Ce2RbS4 (Pnma, #62) by r2SCAN+rVV10 => average net Bader charge per Rb atom 0.81 e, average net Bader charge per Ce atom 1.97 e, average net Bader charge per S atom -1.19 e
Tb2SiCl2 (P-3m1, #164), Si-on-Cl antisite, optimal growth conditions for forming the defect by r2SCAN+rVV10 with HSE06 band edges (remark: further charges may be stable) => energy of formation for net charge +3 with the electron chemical potential at the VBM 1.79 eV, energy of formation for net charge +2 with the electron chemical potential at the VBM 1.91 eV, energy of formation for net charge +1 with the electron chemical potential at the VBM 2.06 eV, energy of formation for net charge 0 with the electron chemical potential at the VBM 2.24 eV
half-Heusler FeTaSb by HSE06 + SOC => intrinsic Seebeck coefficient at 900 K with DOS scattering -752 uV/K
AuAg2Cu (P4mm, #99), 197Au Mössbauer spectrum by r²SCAN => quadrupole splitting (QS) at the Au site 0.48 mm/s, V_zz(Au) 4.57 ×10²¹ V/m², Au-site field-gradient asymmetry parameter 0.00
CaB5O7F3 (Cmc21, #36), calculated at 300 K by r²SCAN => phonon frequency below which 50% of the heat is carried 71 cm-1
MoNaO2 (P2/c, #13) by r2SCAN+U => formation energy per atom -1.98 eV per atom
C4H4Li2O6 (Cc), at 300 K by r2SCAN+rVV10 => four-phonon scattering as a percentage of all scattering of heat-carrying phonons 12, wave-like tunneling share of κ_L in percent 13
CoAg2F6 (P42/mnm, #136) by r²SCAN => θ_CW 141 K
K2Sn2S5 (C2/c) by r2SCAN+rVV10 and r2SCAN => polaron effective mass m*_p (electron) 0.74 m₀
C16H19ClO2S (P-1, #2) by r2SCAN+rVV10 shifted to the HSE06 gap => direct-transition absorption onset at α = 10 × 10⁴ cm⁻¹ 4.96 eV
Ca2RhN2 (I4/mmm) by r²SCAN => A^U 0.62
U2KCs2S7 (Cmcm, #63) by r2SCAN+rVV10 => μ_0M_s 0.032 T